Task: estimate the HSE06 on r2SCAN geometries result for an O atom (bonded to 1 In, 1 Ga and 1 Zn; 2.33 Å from the defect) at interstitial H (charge +1; as a hydroxyl; nearest metals Ga at 2.3 Å, Ga at 2.5 Å, In at 3.2 Å, Ga at 3.4 Å and In at 3.5 Å) in amorphous InGaZnO4 (cooled at 270 K/ps) (remark: such values missed their lab check; a learned potential made the glass; includes a lasting rearrangement of the glass).
Answer: nuclear quadrupole coupling constant C_Q of ¹⁷O -3.97 MHz